C3 Nb2 Si2 Ta3 [Imm2]
functional: optB88-vdW
remark: doubtful: the cell and its end members may not have kept one structure
energy of mixing from Ta3Nb2C5 and Ta3Nb2Si5 in the Immm structure: 299.7 meV/atom